Within DFT-PBE, HgMgSeTe (R3m, rhombohedral) is found to have a lattice constant a of 4.493 Å, a lattice constant c of 21.87 Å, a density of 5.620 g/cm³, a mean distance to the nearest neighbour of 2.719 Å and a shortest distance between two atoms of 2.669 Å.